monoclinic (P21/c) ZrO2 with Gd on 12.5% of the cation sites and F on 6.25% of the anion sites, stress-free, one quasi-random Zr28Gd4O60F4 cell by r2SCAN+rVV10 (remark: not checked against measurements) -> total energy difference with respect to the polar Pca2_1 polymorph -20.7 meV per formula unit